Calculated properties

Calculations on cadmium in an interstitial position (Cd_i) in Ba2Si3O8 (dibarium trisilicate) [P2_1] with r²SCAN, against HSE06's band edges yield a position of the defect's donor level below E_CBM of 2.60 eV and a deepest defect level measured from the nearest band edge of 2.60 eV. Calculations on a sodium atom occupying an yttrium lattice site (NaY) in Y2WO6 (yttrium oxytungstate) [P2/c] with r²SCAN, against HSE06's band edges yield a position of the defect's donor level below E_CBM of 3.62 eV, an acceptor energy level E_A measured from the top of the valence band of 1.39 eV and a deepest defect level measured from the nearest band edge of 1.54 eV. With r²SCAN, against HSE06's band edges, we obtain for an iron atom occupying a silicon lattice site (FeSi) in 2H-silicon carbide [P6_3mc] a position of the defect's donor level below E_CBM of 2.33 eV, an acceptor energy level E_A measured from the top of the valence band of 1.32 eV and a deepest defect level measured from the nearest band edge of 1.32 eV. With r²SCAN, against HSE06's band edges, we obtain for silver in an interstitial position (Ag_i) in FeGeSi30 [P1] a position of the defect's donor level below E_CBM of 0.40 eV and a deepest defect level measured from the nearest band edge of 0.40 eV.